Computed values

Hf$_3$N$_4$ [Imma], neutral missing nitrogen atom (v$_\text{N}$), N-rich chemical potentials by DFT-PBEsol -> defect formation energy 3.1 eV
Na$_2$Mo$_2$O$_7$ [Cmce], neutral missing oxygen atom (v$_\text{O}$), O-rich chemical potentials by DFT-r2SCAN -> defect formation energy 4.0 eV
CuZrTaS5 [Cmc21], neutral Cu vacancy, Cu-rich by DFT-r2SCAN -> defect formation energy 1.4 eV
Li$_2$Mg$_2$GeTe [R$\bar{3}$m], neutral missing tellurium atom (v$_\text{Te}$), Te-rich chemical potentials by r2SCAN+rVV10 -> defect formation energy 4.0 eV
CoAl$_3$O$_6$ [R3], neutral missing oxygen atom (v$_\text{O}$), O-rich chemical potentials by r2SCAN+U -> defect formation energy 5.2 eV
BiAsS$_4$ [P4/n], neutral missing sulfur atom (v$_\text{S}$), S-rich chemical potentials by HSE06+D3 -> defect formation energy 0.1 eV
NaBa$_3$CaSiS$_4$ [I$\bar{4}$], neutral missing sulfur atom (v$_\text{S}$), S-rich chemical potentials by DFT-r2SCAN -> defect formation energy 4.9 eV
Zn$_3$Sc$_3$N$_5$ [P6$_3$/mmc], neutral missing nitrogen atom (v$_\text{N}$), N-rich chemical potentials by DFT-r2SCAN -> defect formation energy 0.3 eV
GaAsO$_4$ [P2$_1$/c], neutral missing oxygen atom (v$_\text{O}$), O-rich chemical potentials by DFT-r2SCAN -> defect formation energy 2.6 eV
Zr$_4$Zn$_2$N [Fd$\bar{3}$m], neutral missing nitrogen atom (v$_\text{N}$), N-rich chemical potentials by DFT-r2SCAN -> defect formation energy 4.6 eV
BaPbTe2 [R-3m], neutral Te vacancy, Te-rich by r2SCAN+rVV10 -> defect formation energy 3.3 eV
Hf$_{12}$Co$_{15}$Al$_{32}$ [P4/mmm], neutral missing cobalt atom (v$_\text{Co}$), Co-rich chemical potentials by DFT-r2SCAN -> defect formation energy 0.6 eV
Sc$_2$Ge$_2$O$_7$ [Fd$\bar{3}$m], neutral missing oxygen atom (v$_\text{O}$), O-rich chemical potentials by DFT-r2SCAN -> defect formation energy 4.6 eV
Ca3B2N4 [R-3m], neutral N vacancy, N-rich by DFT-r2SCAN -> defect formation energy 4.3 eV
Gd$_2$Mo$_3$O$_{12}$ [P$\bar{4}$2$_1$m], neutral missing molybdenum atom (v$_\text{Mo}$), Mo-rich chemical potentials by DFT-r2SCAN -> defect formation energy 11.6 eV
La$_3$MnSi$_5$ [Imma], neutral missing manganese atom (v$_\text{Mn}$), Mn-rich chemical potentials by DFT-r2SCAN -> defect formation energy 0.6 eV